Simulation summary

Ni2 P3 V4(010) (Amm2), 15.7 Å thick layer by GGA-PBEsol => average nearest-neighbor distance 2.298 angstrom, slab thickness between the outermost nuclei 14.24 angstrom, minimum atomic pair distance r_min 2.181 angstrom
S3 Te1 W2 (C2/m) by rev-vdW-DF2 => calculated minimum direct band gap 1.287 eV
As1 Mo1 Ni1 (P6̄2m) by LDA => density of electronic states g(E) within roughly 0.2 eV on either side of the Fermi level 0.819 states/eV per atom
Al5 Mn1(101̄0) (P6̄2m), 4.0 Å thick layer by LDA (remark: doubtful) => work function φ 4.30 eV
Sr2Zn4InAl3 (P-4m2), neutral Al interstitial, 30-atom cell by r2SCAN+SOC => density of electronic states g(E) within roughly 0.4 eV on either side of the Fermi level 0.304 states/eV per atom
Al1 Ga3 S2 Se1 Te1 (Cm) by r2SCAN+D3(BJ) => median ħω of optical transitions 5.306 eV, ΔH_mix relative to Ga₄TeSeS₂ (Cm) and Al₄TeSeS₂ (Cm) -28.44 meV per atom
Cs2NaFeCl6 double perovskite (Fm-3m), (110) surface, 7.3 Å film by HSE => ionization energy 7.51 eV
Co3 Ni3 Pd2(112̄0) (R3m), 6.4 Å thick layer by r²SCAN => magnetic moment 1.12 μB/atom
rhombohedral BiAlO₃, bismuth-site niobium, sublattice concentration 1/8 by HSE => calculated largest spacing between adjacent energy levels near the Fermi level 2.422 eV, calculated energy gap between occupied and unoccupied states 1.523 eV, total magnetic moment per cell 2 μ_B, largest local spin magnetic moment μ_spin 1.511 μ_B
Co2 Ga4 Ir1 Ni1(101̄0) (R3̄m), 3.6 Å thick layer by HSE => work function φ 4.28 eV
O1 Pd1 Sc3, (100) film, about 9 Å thick, orientation given in the ordered crystal's axes, with indium in place of the outermost scandium by r²SCAN => density of electronic states g(E) within roughly 0.2 eV on either side of the Fermi level 0.711 states/eV per atom
Hf1 Mg1 Pd1 Zr1(110) (P4mm), 9.2 Å thick layer by MGGAC => density of electronic states g(E) within roughly 0.2 eV on either side of the Fermi level 0.722 states/eV per atom